{"formula": "Zn3InAlN4", "sg": "P2_1/c, no. 14", "xc": "r2SCAN meta-GGA", "magnetic moment [μB per atom]": 0.00}
{"formula": "LiMgIrH6", "sg": "P-43m, no. 215", "xc": "r2SCAN meta-GGA", "magnetic moment [μB per atom]": 0.00}